Compound; Space group; Case; Functional; Remark; Result
V2Ga3; C2/m; -; PBEsol; -; "density of states within about 0.2 eV of the Fermi energy 0.441 states/eV per atom; polycrystalline shear modulus in the Voigt-Reuss-Hill approximation 78.19 GPa; aggregate Young's modulus Y (VRH) 197.3 GPa; polycrystalline Poisson's ratio ν (Hill average) 0.262; polycrystalline longitudinal elastic wave velocity v_l 5.746 km s⁻¹; shear sound speed (polycrystalline) 3.265 km s⁻¹"
rhombohedral AuBiS2 (gold bismuth sulfide); R-3m; +0.75% (0001) biaxial strain; r2SCAN; -; "lattice constant a 4.250 Å; unit cell dimension c 22.15 Å; mass per unit volume 6.758 g/cm³; average nearest-neighbor distance 2.412 Å; minimum first-shell distance around Bi 2.836 Å; maximum first-shell Bi–neighbour separation r_max 2.836 Å"
IrPTe; P213; -; r2SCAN+D3(BJ)-ATM; -; "average high-frequency dielectric constant 15.99; n_∞ (orientational average) 3.999; birefringence Δn (n_e − n_o) 0.000"
Cs3NbSeTe3; R3m; -; PBEsol; -; CBM effective mass 1.01 m_0
trigonal Sn6S5Se; P-3m1; with the lattice vectors of Pb6S5Se; HSE06; without LO-TO splitting; highest-frequency Γ mode without LO–TO splitting 213 cm^-1
Rh5Zn; P4/mmm; +2.4% biaxial strain in the (001) plane; r2SCAN; -; out-of-plane strain ε_⊥ for the (001) orientation -2.905 %
orthorhombic intermetallic Y2Ni2Ga; Immm; -; HSE06; -; lowest zone-center optical phonon frequency (negative if imaginary) 124.7 cm^-1
hexagonal TaNb2N3 (tantalum niobium nitride); P63mc; -; r2SCAN; -; formation energy from the elements -0.90 eV atom⁻¹
TiMoInC; P-6m2; -; PBEsol; -; cell volume per atom 14.3 Å³/atom
tetragonal CaCuSiGe2; I4mm; -; MS0; doubtful: it includes the strain energy of another functional's geometry; formation energy from the elements -0.25 eV atom⁻¹
MgHfZnGa; Pmmm; +2.25% biaxial strain in the (010) plane, other dimensions held; mBEEF; -; theoretical band-gap energy 0.00 eV
Li2ScGaSe4; I-4; -; vdW-DF3-opt1; -; lowest zone-center optical phonon frequency (negative if imaginary) 62.17 cm^-1
GeNb2SiSb2; P-4m2; -; r2SCAN; -; "lattice constant a 3.691 Å; unit cell dimension c 8.233 Å; mass per unit volume 7.848 g/cm³; average nearest-neighbor distance 2.730 Å; average distance from Si to its 8 nearest neighbors 2.663 Å"
tetragonal intermetallic Ni5Cu; P4/mmm; with the lattice vectors of Ni5Ag; PBEsol; -; "density of states within about 0.2 eV of the Fermi energy 1.606 states/eV per atom; spin polarization near the Fermi level -76.04 %; largest single-site spin moment (m_max) 0.705 Bohr magnetons"
rhombohedral LiFeZr2O6 (lithium iron zirconium oxide); R3; -; GW (G₀W₀@r2SCAN); -; theoretical band-gap energy 3.70 eV
Mo2GaC MAX phase; P63/mmc; -1% biaxial strain in the (0001) plane; r2SCAN+rVV10; -; cell volume per atom 13.0 Å³/atom